Computed values

| Formula | Space group | Functional | Remark | ΔE_mix vs. Cmcm RbInSe and Cmcm TlInSe [meV atom⁻¹] |
|---|---|---|---|---|
| In₄TlRb₃Se₄ | Cm, monoclinic | PBEsol | doubtful: the cell and its end members may not have kept one structure | -7.097 |